According to r2SCAN, ordered Cd0.75Mg0.25Se0.5S0.5 in R3m, no. 160 (m/n superlattice, m = 2, n = 2) has an average electron effective mass of 0.15 m0. At the PBEsol level, 3R-AgScO2 shows an average electron effective mass of 0.59 m0.